{"formula": "SOCl2 adsorption complex on clean Cu(111)", "case": "coverage 1.14 per nm², reacted: split into SO (on Cu) and 2 × Cl (on Cu), 2 S-Cl bonds opened", "xc": "vdW-DF2", "shortest S_ads–Cu_surf bond distance [angstrom]": 2.33}